First-principles data

With DFT (r2SCAN), we obtain for Ca2Au6Sb (P-3m1) a volume of 22 Å³ per atom.
Calculations on Br6 Cs1 Sr1 Ti1 (P1) with r2SCAN+U+rVV10 yield an electron density of states mass of 6.5 m_e, an effective density of conduction states at 300 K of 4.1e+20 per cm³, a distance to the next conduction band of its spin of 0.03 eV, a distance to the conduction bottom of the other spin of 0.66 eV, a hole mass of 6.7 m_e and a hole density of states mass of 3.4 m_e.
With DFT (r2SCAN), we obtain for Ce1 H6 Na1 Rh1 (F-43m) a magnetic moment of 0.0 μB per atom.
With r2SCAN shifted to the HSE06 gap, we obtain for Ca2 N2 Pt1 (I4/mmm) a refractive index at 589 nm (across c) of 3.94 and a refractive index at 589 nm (along c) of 7.08.